Calculated properties

* layered hexagonal (held flat) GaN with Be on 25% of the cation sites and Si on 25% of the cation sites, stress-free, one quasi-random Ga24Be12Si12N48 cell: r2SCAN+rVV10 mean Bader net atomic charge on gallium 1.70 e, mean Bader net atomic charge on beryllium 1.74 e, mean Bader net atomic charge on silicon 3.13 e, mean Bader net atomic charge on nitrogen -2.07 e